{"formula": "ordered Mg2SeI1.5Br0.5", "sg": "Cm", "xc": "HSE06+D3(BJ)", "remark": "doubtful: it includes the strain energy of another functional's geometry", "energy of mixing ΔE_mix (reference states: Mg2SeI2 and Mg2SeBr2, both in space group P-3m1) [meV atom⁻¹]": 3.830}